First-principles data

HSE06 on r2SCAN geometries run on SiC [No. 186], fluorine on the carbon sublattice at the C core of a basal 90° Shockley partial, 4H polytype, Burgers vector 1/3⟨1-100⟩, line along ⟨11-20⟩, glide plane (0001), core structure: glide set, with the double-period reconstruction, one defect per 12.3 Å of line (remark: not checked against measurements) finished: most stable charge state at the dislocation core with the Fermi level at mid-gap = 1 e, stable q (bulk site, EF − EV = Eg/2) = 1 e, (+1/-1) transition level above the bulk valence band maximum for the defect at the dislocation core = 2.62 eV, charge transition level ε(+3/+1) in the bulk, relative to the VBM = 1.12 eV, charge transition level ε(+1/0) in the bulk, relative to the VBM = 2.88 eV, charge transition level ε(0/-1) in the bulk, relative to the VBM = 3.02 eV
r2SCAN meta-GGA run on an extra Mg atom in amorphous SiO2 with one OH group to six Si, Fermi level at mid-gap (remark: not checked against measurements; the glass is a bond-switching model) finished: lowest-energy charge state = 2 e
DD-PBE0 on r2SCAN geometries run on Li interstitial in a-Nb2O5, Fermi level at mid-gap (remark: not checked against measurements; a learned potential made the glass) finished: lowest-energy charge state = 1 e
PBEsol on r2SCAN geometries run on an extra Na atom in amorphous GeO2, Fermi level at mid-gap (remark: not checked against measurements; a learned potential made the glass) finished: lowest-energy charge state = 1 e
HSE06 on r2SCAN geometries run on Si [No. 227], substitutional Ga on the Si site at the 30° Shockley partial dislocation, Burgers vector 1/6⟨112⟩, line along ⟨110⟩, glide plane (111), core structure: glide set, with its core atoms paired along the line, one defect per 15.4 Å of line (remark: not checked against measurements) finished: most stable charge state at the dislocation core with the Fermi level at mid-gap = -1 e, stable q (bulk site, EF − EV = Eg/2) = -1 e, (0/-1) transition level above the bulk valence band maximum for the defect at the dislocation core = 0.22 eV
DD-PBE0 on r2SCAN geometries run on K interstitial in a-Na2Si2O5, Fermi level at mid-gap (remark: not checked against measurements; a learned potential made the glass) finished: lowest-energy charge state = 1 e
DD-PBE0 on r2SCAN geometries run on an extra Li atom in amorphous SiOₓ with x = 1.75, Fermi level at mid-gap (remark: not checked against measurements; the glass is a bond-switching model) finished: lowest-energy charge state = 1 e
DD-PBE0 on r2SCAN geometries run on La interstitial in a-Si3N4, Fermi level at mid-gap (remark: not checked against measurements; a learned potential made the glass; the guest binds to a flaw of the glass in some cells) finished: lowest-energy charge state = 1 e
PBEsol on r2SCAN geometries run on an extra Cu atom in silicon-rich hydrogenated amorphous silicon nitride (SiN:H) with 13% H, Fermi level at mid-gap (remark: not checked against measurements; the glass is a bond-switching model) finished: lowest-energy charge state = 1 e
r2SCAN meta-GGA run on Ca interstitial in a-Si4O5N2, Fermi level at mid-gap (remark: not checked against measurements; a learned potential made the glass; no lower charge was tried) finished: lowest-energy charge state = 0.00 e
HSE06 on r2SCAN geometries run on an extra Mo atom in amorphous SiBCN with 8% H, Fermi level at mid-gap (remark: not checked against measurements; the glass is a bond-switching model; no lower charge was tried; the guest binds to a flaw of the glass in some cells) finished: lowest-energy charge state = 0.00 e
r2SCAN meta-GGA run on excess Li atom in borophosphosilicate glass with B/Si = 3/14 and P/Si = 2/14, Fermi level at mid-gap (remark: not checked against measurements; the glass is a bond-switching model) finished: lowest-energy charge state = 1 e
r2SCAN+rVV10 on r2SCAN geometries run on interstitial Y solute atom in hydrogenated amorphous silicon carbonitride SiCN:H (39% H), Fermi level at mid-gap (remark: not checked against measurements; the glass is a bond-switching model) finished: lowest-energy charge state = 1 e
r2SCAN meta-GGA run on interstitial metal atom, Y, in a-SiN:H with hydrogen concentration of 20 at.%, Fermi level at mid-gap (remark: not checked against measurements; the glass is a bond-switching model) finished: lowest-energy charge state = 1 e
PBEsol on r2SCAN geometries run on extra Zn atom in amorphous hydrogenated SiC (SiC:H) containing 42% H, Fermi level at mid-gap (remark: not checked against measurements; the glass is a bond-switching model; no lower charge was tried) finished: lowest-energy charge state = 0.00 e
DD-PBE0 on r2SCAN geometries run on an extra Cu atom in amorphous ZrSiO4, Fermi level at mid-gap (remark: not checked against measurements; a learned potential made the glass) finished: lowest-energy charge state = 1 e
HSE06 on r2SCAN geometries run on Na interstitial in a-ZnSnO3, Fermi level at mid-gap (remark: not checked against measurements; a learned potential made the glass) finished: lowest-energy charge state = 1 e
HSE06 on r2SCAN geometries run on an extra Cu atom in hydrogenated amorphous silicon carbonitride (SiCN:H) with 39% H, Fermi level at mid-gap (remark: not checked against measurements; the glass is a bond-switching model; no lower charge was tried) finished: lowest-energy charge state = 1 e
PBEsol on r2SCAN geometries run on K interstitial in a-AlN, Fermi level at mid-gap (remark: not checked against measurements; a learned potential made the glass) finished: lowest-energy charge state = 1 e
r2SCAN meta-GGA run on Zn interstitial in a-Si3N4, Fermi level at mid-gap (remark: not checked against measurements; a learned potential made the glass; no lower charge was tried; the guest binds to a flaw of the glass in some cells) finished: lowest-energy charge state = 0.00 e
r2SCAN meta-GGA run on Ru interstitial in a-HfSiO4, Fermi level at mid-gap (remark: not checked against measurements; a learned potential made the glass) finished: lowest-energy charge state = 2 e
HSE06 on r2SCAN geometries run on Rb interstitial in a-Al2O3, Fermi level at mid-gap (remark: not checked against measurements; a learned potential made the glass) finished: lowest-energy charge state = 1 e
r2SCAN+rVV10 on r2SCAN geometries run on extra Na atom in amorphous hydrogenated SiC (SiC:H) containing 42% H, Fermi level at mid-gap (remark: not checked against measurements; the glass is a bond-switching model) finished: lowest-energy charge state = 1 e
HSE06 on r2SCAN geometries run on GaN [No. 186], substitutional B on the Ga site at a mixed-type threading dislocation with b = a + c, Burgers vector 1/3⟨11-23⟩, line along [0001], glide plane (1-100), lowest core structure found, one defect per 10.4 Å of line (remark: not checked against measurements) finished: most stable charge state at the dislocation core with the Fermi level at mid-gap = 0.00 e, stable q (bulk site, EF − EV = Eg/2) = 0.00 e
r2SCAN+rVV10 on r2SCAN geometries run on an extra Sb atom in organosilicate glass (SiCOH) with two methyl groups to three Si, Fermi level at mid-gap (remark: not checked against measurements; the glass is a bond-switching model) finished: lowest-energy charge state = 0.00 e
PBEsol on r2SCAN geometries run on Cu interstitial in a-Si2N2O, Fermi level at mid-gap (remark: not checked against measurements; a learned potential made the glass; the guest binds to a flaw of the glass in some cells) finished: lowest-energy charge state = 1 e
r2SCAN+rVV10 on r2SCAN geometries run on interstitial Cu atom in a-SiOₓ (x = 1.75), Fermi level at mid-gap (remark: not checked against measurements; the glass is a bond-switching model) finished: lowest-energy charge state = 1 e
DD-PBE0 on r2SCAN geometries run on Mg interstitial in a-In2O3, Fermi level at mid-gap (remark: not checked against measurements; a learned potential made the glass) finished: lowest-energy charge state = 2 e
HSE06 on r2SCAN geometries run on Mg interstitial in a-TiO2, Fermi level at mid-gap (remark: not checked against measurements; a learned potential made the glass) finished: lowest-energy charge state = 2 e
HSE06 on r2SCAN geometries run on GaAs [No. 216], substitutional C on the As site at the Ga-core 30° Shockley partial, Burgers vector 1/6⟨112⟩, line along ⟨110⟩, glide plane (111), core structure: glide set, with its core atoms paired along the line, one defect per 16.0 Å of line (remark: not checked against measurements) finished: most stable charge state at the dislocation core with the Fermi level at mid-gap = 1 e, stable q (bulk site, EF − EV = Eg/2) = -1 e
PBEsol on r2SCAN geometries run on K interstitial in a-Ga2O3, Fermi level at mid-gap (remark: not checked against measurements; a learned potential made the glass) finished: lowest-energy charge state = 1 e
DD-PBE0 on r2SCAN geometries run on an extra In atom in amorphous Ta2O5, Fermi level at mid-gap (remark: not checked against measurements; a learned potential made the glass) finished: lowest-energy charge state = 3 e